DFT results

LiLa2RuO6 (#12), -1.2% biaxial strain in the (001) plane; HSE06 hybrid DFT; distance from lanthanum to the furthest atom in its first coordination sphere: 2.482 Å; εzz (z normal to the (001) plane): 0.819 %
La3Cu2Sn4 (#12), +1% biaxial strain in the (100) plane; r2SCAN meta-GGA; distance from lanthanum to the furthest atom in its first coordination sphere: 3.613 Å; εzz (z normal to the (100) plane): -0.788 %
La4PdPt3Si4 (#5), -1% biaxial strain in the (001) plane; r2SCAN meta-GGA; distance from lanthanum to the furthest atom in its first coordination sphere: 3.316 Å; εzz (z normal to the (001) plane): 1.087 %
orthorhombic LaTiO3; r2SCAN meta-GGA; distance from lanthanum to the furthest atom in its first coordination sphere: 2.725 Å
La2FeRhGe4 (#38), +1.5% biaxial strain in the (010) plane; r2SCAN meta-GGA; distance from lanthanum to the furthest atom in its first coordination sphere: 3.763 Å; εzz (z normal to the (010) plane): -1.143 %
La2Ni2O5 (#15), at 6 GPa; r2SCAN meta-GGA; distance from lanthanum to the furthest atom in its first coordination sphere: 2.860 Å; (V − V0)/V0: -4.039 %